Simulation summary

Calculations on Mn₂Al₇ (#12) with GGA-PBEsol yield an electronic DOS in a window of about ±0.2 eV centered on the Fermi energy of 0.405 states/eV per atom, a spin polarisation near the Fermi level of -10.48 % and a largest local magnetic moment (spin contribution) of 1.594 μ_B. With GGA-PBEsol, we obtain for Ti₃Sc₂N₄ (#164) an electronic DOS in a window of about ±0.2 eV centered on the Fermi energy of 0.462 states/eV per atom. With GGA-PBEsol, we obtain for SnSc₄C₂Se (#187) an electronic DOS in a window of about ±0.2 eV centered on the Fermi energy of 0.256 states/eV per atom. With HLE17, we obtain for Ti₂RuO₆ (#149) (cell parameters taken from TaTi₂O₆) an electronic DOS in a window of about ±0.2 eV centered on the Fermi energy of 0.333 states/eV per atom, a spin polarisation near the Fermi level of -100 % and a largest local magnetic moment (spin contribution) of 1.437 μ_B.